{"compound": "AgCu2PS4", "space_group": "Pmn21", "system": "C substituting for P, 12.5% C", "method": "DFT-PBEsol", "calculated widest gap near the Fermi level [eV]": 1.130, "calculated gap between filled and empty levels [eV]": 0.000}